| crystal | space group | theory | remark | energy of mixing from HgS and HgSe in the Pnma structure [meV/atom] |
|---|---|---|---|---|
| ordered HgSe0.25S0.75 | Pm | rev-vdW-DF2 | doubtful: the cell and its end members may not have kept one structure | 3.871 |
| ordered HgSe0.75S0.25 | Pm | HSE06+D3(BJ) | doubtful: it includes the strain energy of another functional's geometry | 3.844 |
| ordered HgSe0.5S0.5 | P2_1/m | PET-OMat-S+D3(BJ) (machine-learned potential) | doubtful: the cell and its end members may not have kept one structure | 3.970 |